First-principles data

r2SCAN+rVV10 gives polar Pca2₁ HfO₂ with cation-site fractions of 12.5% Al and 6.25% Mo (stress-free, one quasi-random Hf26Al4Mo2O64 cell, uniform polarization reversal through the tetragonal structure) (remark: the tetragonal structure is distorted) a volume per cation site (at the transition state) of 33.08 Å³ and a calculated band gap (at the transition state) of 2.28 eV. r2SCAN+rVV10 predicts that AlN with 8.33% cation-site Y doping in the layered-hexagonal (h-BN-type) phase, layers held planar (clamped to the wurtzite phase's (0001) plane at 0% biaxial strain, one quasi-random Al44Y4N48 cell) has a volume per cation site of 19.62 Å³, a c/a ratio of 1.427 and a mean in-plane stress (positive if tensile) of -30.1 GPa.